cubic TlCaNaSi [F-43m, No. 216] by EV93 → calculated direct band gap 0.383 eV
trigonal ordered CsLaS0.5Se1.5 [P3m1, No. 156] by optPBE-vdW → calculated direct band gap 2.522 eV
orthorhombic C2Cl4N3P [Cmcm, No. 63], biaxial ε∥ = -1.5%, (010) plane by rVV10 → calculated direct band gap 3.487 eV
Na3Mn2AsO6 [C2/m] by HSE06 → calculated direct band gap 2.606 eV, largest local spin magnetic moment μ_spin 4.545 μ_B
Bi6S2Te7 [C2/m] by r2SCAN → calculated direct band gap 0.792 eV
Zn5HgSe6 [P1] by PBEsol → calculated direct band gap 0.497 eV
Cu2CaSiS3Se [Cm] by evGW0@r²SCAN → calculated direct band gap 2.744 eV
tetragonal B7NAs6 [I-4m2, No. 119] by GFN1-xTB (tight binding) → calculated direct band gap 1.352 eV
triclinic C10H12N2O8S2 [P-1, No. 2] by HSE06+D3 → calculated direct band gap 5.220 eV
orthorhombic ordered Sn0.25Si0.25Ge0.5 [Pmm2, No. 25] by HSE06 → calculated direct band gap 0.452 eV
monoclinic ordered In0.8Al0.2N [Cm, No. 8], biaxial ε∥ = -1.5%, (001) plane by MS0 → calculated direct band gap 0.289 eV
monoclinic ordered Mg0.25Hg0.75Se [C2/m, No. 12] by GW (G0W0@r²SCAN) → calculated direct band gap 1.312 eV